r2SCAN on HSE06 geometries predicts that the Sc-vacancy pair (ScAl–VAl) in wurtzite aluminium nitride (charge -2, spin 1/2, about C1 symmetry, nucleus: N with 4 Al at 1.89 to 1.90 Å, 2.89 Å from the atom with the most spin) has a quadrupole coupling eQVzz/h of ¹⁴N of -0.05 MHz and a net spin on the atom (in its Voronoi cell) of 0.037 electrons.
r2SCAN on HSE06 geometries gives the Mg-Si pair (MgSi–SiN) in beta-trisilicon tetranitride (charge -2, spin 1/2, on the N site with 3 Si at a mean 1.74 Å, about Cs symmetry, nucleus: N with 2 Si at 1.64 to 1.65 Å and 1 Mg at 1.89 Å, 3.68 Å from the atom with the most spin) a quadrupole coupling eQVzz/h of ¹⁴N of 1.67 MHz and a net spin on the atom (in its Voronoi cell) of 0.017 electrons.
r2SCAN on HSE06 geometries gives N on O's site next to Si on Hf's site in HfZrO4 (Pc) (polar orthorhombic phase, Hf and Zr in alternate (001) planes, charge +2, spin 1/2, on the O site with 2 Hf and 2 Zr at a mean 2.19 Å, about C1 symmetry, nucleus: N with 1 O at 1.36 Å, 1 Si at 1.81 Å and 1 Zr at 2.39 Å, part of the defect and with the most spin) (remark: the sign means little, as η is near 1) a quadrupole coupling eQVzz/h of ¹⁴N of 4.98 MHz.
r2SCAN on HSE06 geometries gives the S-vacancy pair (SN–VB) in boron nitride (F-43m) (charge -1, spin 1/2, about C3v symmetry, nucleus: N with 3 B at 1.49 to 1.51 Å, 2.35 Å from the atom with the most spin, mean of 3 alike) a quadrupole coupling eQVzz/h of ¹⁴N of -2.05 MHz and a net spin on the atom (in its Voronoi cell) of 0.158 electrons.
PBEsol on HSE06 geometries gives the As-F pair (AsN–FN) in wurtzite gallium mononitride (charge +1, spin 1/2, about C1 symmetry, nucleus: N with 4 Ga at 1.92 to 1.96 Å, 3.37 Å from the atom with the most spin, mean of 2 alike) (remark: this charge is never the stable one; the sign means little, as η is near 1) a quadrupole coupling eQVzz/h of ¹⁴N of -0.31 MHz.
r2SCAN on HSE06 geometries predicts that the Li-N pair (LiGa–NO) in beta-gallium sesquioxide (charge +1, spin 1, on the Ga site with 4 O at a mean 1.84 Å and the O site with 3 Ga at a mean 1.91 Å, about C1 symmetry, nucleus: N with 1 O at 1.27 Å, 1 Ga at 2.20 Å and 1 Li at 2.36 Å, part of the defect and with the most spin) has a quadrupole coupling eQVzz/h of ¹⁴N of 2.27 MHz and a net spin on the atom (in its Voronoi cell) of 1.375 electrons.
r2SCAN on HSE06 geometries predicts that N on O's site next to Y on Al's site in alpha-Al2O3 (R-3c) (charge 0, spin 1/2, about C1 symmetry, nucleus: N with 3 Al at 1.88 to 1.99 Å and 1 Y at 2.31 Å, part of the defect and with the most spin) has a quadrupole coupling eQVzz/h of ¹⁴N of 5.98 MHz and a net spin on the atom (in its Voronoi cell) of 0.823 electrons.
r2SCAN on HSE06 geometries gives the Ge-N pair (GeZr–NO) in baddeleyite (zirconium(IV) oxide) (charge 0, spin 1/2, on the O site with 3 Zr at a mean 2.09 Å, about C1 symmetry, nucleus: N with 1 Ge at 1.93 Å and 2 Zr at 2.25 to 2.28 Å, part of the defect and with the most spin) (remark: this charge is never the stable one) a quadrupole coupling eQVzz/h of ¹⁴N of 5.20 MHz and a net spin on the atom (in its Voronoi cell) of 0.885 electrons.
r2SCAN on HSE06 geometries gives the F-O pair (FO–ON) in sinoite (disilicon dinitride oxide) (charge +1, spin 1/2, about C1 symmetry, nucleus: N with 3 Si at 1.71 to 1.74 Å, 1.71 Å from the atom with the most spin) (remark: this charge is never the stable one) a quadrupole coupling eQVzz/h of ¹⁴N of -2.13 MHz and a net spin on the atom (in its Voronoi cell) of 0.044 electrons.
r2SCAN on HSE06 geometries gives the N-N pair (NO–NO) in rutile tin(IV) oxide (P4₂/mnm) (charge -1, spin 1/2, about Cs symmetry, nucleus: N with 3 Sn at 2.10 to 2.11 Å, part of the defect and with the most spin) a quadrupole coupling eQVzz/h of ¹⁴N of 3.75 MHz and a net spin on the atom (in its Voronoi cell) of 0.872 electrons.